First-principles data

HSE06-D3(BJ)//r2SCAN+rVV10 gives the etch step (*Ge)(*Si)SiF2 + HF(g) + H2O(g) → (*Ge)SiF3 + *SiH + H2O(g) (HF breaking the Si-Si back bond, with H2O as the proton's relay; once the site has reacted with 1 HF) on Si0.5Ge0.5(100)-(2×1):H (one H per dimer atom) (the Si whose 2.35 Å bond is severed, initially bonded to F (1.60, 1.61 Å), Si (2.35 Å) and Ge (2.39 Å), simulation cell of 1.22 nm²) (remark: its k-points omit Γ, so the gap may be too wide; one random arrangement of the alloy) a calculated gap of the thin slab with its surface states (before the step) of 2.11 eV, a highest occupied level of the slab (before the step, relative to vacuum) of -5.45 eV, a lowest unoccupied level of the slab (before the step, relative to vacuum) of -3.34 eV, a calculated gap of the thin slab with its surface states (at the transition state) of 1.94 eV, a calculated gap of the thin slab with its surface states (after the step, with any gaseous product gone) of 2.21 eV and a highest occupied level of the slab (after the step, with any gaseous product gone, relative to vacuum) of -5.57 eV. HSE06-D3(BJ)//r2SCAN+rVV10 predicts that a neutral In atom on Si's site in −1.5% biaxially strained Si(001)-2×1 with H termination (2.29 nm² surface cell) (remark: its electronic state is in doubt; its k-points omit Γ, so the gap may be too wide) has a calculated gap of the thin slab with its surface states (with In in the third atomic layer (between the dimer rows)) of 0.45 eV, a highest occupied level of the slab (with In in the third atomic layer (between the dimer rows), relative to vacuum) of -5.22 eV, a lowest unoccupied level of the slab (with In in the third atomic layer (between the dimer rows), relative to vacuum) of -4.77 eV, a calculated gap of the thin slab with its surface states (with In in the third atomic layer (under a dimer row)) of 0.45 eV, a highest occupied level of the slab (with In in the third atomic layer (under a dimer row), relative to vacuum) of -5.26 eV and a lowest unoccupied level of the slab (with In in the third atomic layer (under a dimer row), relative to vacuum) of -4.81 eV. HSE06-D3(BJ)//r2SCAN+rVV10 predicts that the etch step (*O)SiF3 + HF(g) + HF(g) → *OH + HF(g) + SiF4(g) (HF breaking the last Si-O back bond, with a second HF as the proton's relay; once the site has reacted with 2 HF) on a-SiO2 with a surface fluorine concentration of 4.1 at./nm² (initial coordination shell of the reacting Si: 3 F at 1.56, 1.57 and 1.57 Å plus 1 O at 1.60 Å, scissile bond 1.60 Å, supercell area 1.45 nm²) (remark: one edge is a state of the slab's back; one patch of a glass that a learned potential made; one site of one small amorphous model; the surface is metastable, as it has a lower form) has a calculated gap of the thin slab with its surface states (before the step) of 7.71 eV, a highest occupied level of the slab (before the step, relative to vacuum) of -9.67 eV, a lowest unoccupied level of the slab (before the step, relative to vacuum) of -1.96 eV, a calculated gap of the thin slab with its surface states (at the transition state) of 7.68 eV, a calculated gap of the thin slab with its surface states (after the step, with any gaseous product gone) of 7.60 eV and a highest occupied level of the slab (after the step, with any gaseous product gone, relative to vacuum) of -9.43 eV. HSE06-D3(BJ)//r2SCAN+rVV10 predicts that the reaction NH3 → NH2* + H* (dissociative adsorption) on bare (101) surface of anatase TiO2 (1.16 nm² surface cell) has a calculated gap of the thin slab with its surface states (before the step) of 4.04 eV, a highest occupied level of the slab (before the step, relative to vacuum) of -8.58 eV, a lowest unoccupied level of the slab (before the step, relative to vacuum) of -4.55 eV, a calculated gap of the thin slab with its surface states (at the transition state) of 3.31 eV and a calculated gap of the thin slab with its surface states (with the products adsorbed) of 3.04 eV. r2SCAN+rVV10 predicts that the etch step NF3(g) → F (on 1 C) + NF2 (near the surface, with no covalent bond to it) (NF3 breaking its N-F bond) on bare diamond(100) with symmetric dimers (2×1) (1.01 nm² supercell) (remark: a structure isn't fully relaxed; its k-points omit Γ, so the gap may be too wide; r2SCAN+rVV10's magnetism here may be an artefact) has a calculated gap of the thin slab with its surface states (with the products adsorbed) of 1.83 eV. r2SCAN+rVV10 gives the reaction O-H* + Ta(OEt)5 → O-Ta(OEt)4* + EtOH (first ligand exchange) on hydroxylated α-phase Al2O3(0001) at 15.3 bridging OH per nm² (1.37 nm² surface cell) a calculated gap of the thin slab with its surface states (before the step) of 4.96 eV and a calculated gap of the thin slab with its surface states (after the step, with any gaseous product gone) of 4.18 eV. HSE06-D3(BJ)//r2SCAN+rVV10 predicts that the reaction H2(g) + Cl* → H* + HCl(g) (exchange with a surface group; the molecule's H atom bonds to the surface group's Cl atom, and the rest of the molecule stays on the surface) at a surface Ga atom on otherwise clean GaP(001) 2×4 surface with mixed dimers (an adjacent phosphorus terminated by hydrogen, lateral cell area 2.36 nm²) (remark: its k-points omit Γ, so the gap may be too wide) has a calculated gap of the thin slab with its surface states (before the step) of 1.94 eV, a highest occupied level of the slab (before the step, relative to vacuum) of -5.41 eV, a lowest unoccupied level of the slab (before the step, relative to vacuum) of -3.47 eV, a calculated gap of the thin slab with its surface states (after the step, with any gaseous product gone) of 1.93 eV, a highest occupied level of the slab (after the step, with any gaseous product gone, relative to vacuum) of -5.09 eV and a lowest unoccupied level of the slab (after the step, with any gaseous product gone, relative to vacuum) of -3.16 eV. r2SCAN+rVV10 predicts that the etch step Br2(g) → Br (on 1 O) + Br (on 3 Y) (Br2 breaking its Br-Br bond) on pristine bixbyite Y2O3(111) (1.94 nm² supercell) has a calculated gap of the thin slab with its surface states (before the step) of 3.49 eV and a calculated gap of the thin slab with its surface states (with the products adsorbed) of 1.88 eV. HSE06-D3(BJ)//r2SCAN+rVV10 gives the etch step (*Si)2(*SiH)Si• + CF4(g) → (*Si)2(*SiH)SiF + CF3(g) (the dangling bond taking F from CF4) on (2×1)-reconstructed Si(100) surface with each dimer atom capped by a single H (1.18 nm² supercell) (remark: its k-points omit Γ, so the gap may be too wide) a calculated gap of the thin slab with its surface states (before the step) of 1.47 eV, a highest occupied level of the slab (before the step, relative to vacuum) of -5.29 eV, a lowest unoccupied level of the slab (before the step, relative to vacuum) of -3.82 eV, a calculated gap of the thin slab with its surface states (at the transition state) of 1.01 eV, a calculated gap of the thin slab with its surface states (after the step, with any gaseous product gone) of 2.09 eV and a highest occupied level of the slab (after the step, with any gaseous product gone, relative to vacuum) of -5.70 eV. r2SCAN+rVV10 gives the etch step (*Ge)(*GeH)2Ge• + COF2(g) → (*Ge)(*GeH)2GeF + COF(g) (the dangling bond taking F from COF2) on Ge(110), with one H on each top Ge atom (1.36 nm² cell) (remark: its k-points omit Γ, so the gap may be too wide) a calculated gap of the thin slab with its surface states (before the step) of 0.81 eV, a calculated gap of the thin slab with its surface states (at the transition state) of 0.84 eV and a calculated gap of the thin slab with its surface states (after the step, with any gaseous product gone) of 2.13 eV. HSE06-D3(BJ)//r2SCAN+rVV10 gives the reaction N-H* + P(NMe2)3 → N-P(NMe2)2* + HNMe2 (first ligand exchange) on β-Si3N4(0001) terminated with 6.0 NH2 and 6.0 NH groups per nm² (1.50 nm² surface cell) a calculated gap of the thin slab with its surface states (before the step) of 4.14 eV, a highest occupied level of the slab (before the step, relative to vacuum) of -4.87 eV, a lowest unoccupied level of the slab (before the step, relative to vacuum) of -0.73 eV, a calculated gap of the thin slab with its surface states (at the transition state) of 3.65 eV, a calculated gap of the thin slab with its surface states (after the step, with any gaseous product gone) of 4.16 eV and a highest occupied level of the slab (after the step, with any gaseous product gone, relative to vacuum) of -4.97 eV. HSE06-D3(BJ)//r2SCAN+rVV10 predicts that the etch step *Ta + *OH + HF(g) + NH3(g) → *Ta-F + H2O(g) + NH3(g) (HF turning OH into H2O, with NH3 as the proton's relay) on amorphous Ta2O5 with 4.7 OH per nm² (at a site with one Ta that starts bonded to O at 1.88, O at 1.89, O at 1.90, O at 1.91 and O at 2.05 Å, 1.27 nm² cell) (remark: one patch of a glass that a learned potential made; the saddle covers only a later part of the step; the surface is metastable, as it has a lower form) has a calculated gap of the thin slab with its surface states (at the transition state) of 4.80 eV. HSE06-D3(BJ)//r2SCAN+rVV10 predicts that the etch step Br2(g) → Br and Br, at the surface (Br2 breaking its Br-Br bond) on bare hex-La2O3(0001) (1.20 nm² supercell) has a calculated gap of the thin slab with its surface states (before the step) of 5.38 eV, a highest occupied level of the slab (before the step, relative to vacuum) of -6.45 eV, a lowest unoccupied level of the slab (before the step, relative to vacuum) of -1.07 eV and a calculated gap of the thin slab with its surface states (with the products adsorbed) of 3.52 eV. HSE06-D3(BJ)//r2SCAN+rVV10 predicts that the reaction O-H* + MgCp2 → O-Mg(C5H5)* + CpH (first ligand exchange) on monoclinic ZrO2(-111) bearing 4.5 bridging OH per nm² (hydroxylated) (1.33 nm² surface cell) has a calculated gap of the thin slab with its surface states (before the step) of 5.54 eV, a highest occupied level of the slab (before the step, relative to vacuum) of -7.23 eV, a lowest unoccupied level of the slab (before the step, relative to vacuum) of -1.68 eV and a calculated gap of the thin slab with its surface states (at the transition state) of 3.82 eV. r2SCAN+rVV10 predicts that the etch step (*NH)(*O)Si(OH)2 + H2O(g) + H2O(g) → (*NH)Si(OH)3 + *OH + H2O(g) (H2O breaking the Si-O back bond, with a second H2O as the proton's relay; once the site has reacted with 1 H2O) on amorphous Si2N2O with 1.7 NH2, 3.4 OH and 3.4 NH per nm² (at the Si that starts bonded to O at 1.62, O at 1.63, O at 1.66 and N at 1.71 Å, whose 1.66 Å bond breaks, 1.18 nm² cell) (remark: its edge-sharing tetrahedra may be unusually reactive; one patch of a glass that a learned potential made; one site of one small amorphous model; the surface is metastable, as it has a lower form) has a calculated gap of the thin slab with its surface states (after the step, with any gaseous product gone) of 4.40 eV.